| crystal | symmetry | system | functional | change in total relaxation volume on association of the two defects [Å³] | maximum host-atom displacement [Å] | Bader charge on B [e] | minimum B-Cu distance [Å] | Bader charge on O [e] | minimum O-Cu distance [Å] |
|---|---|---|---|---|---|---|---|---|---|
| Cu | Fm-3m, no. 225 | interstitial-interstitial B–O complex, 108-site supercell, B–O distance 1.35 Å, 3 shared host neighbors, B coordinated by 6 Cu and O by 4 Cu | r2SCAN | 2.3 | 0.46 | 0.61 | 1.99 | -1.45 | 1.90 |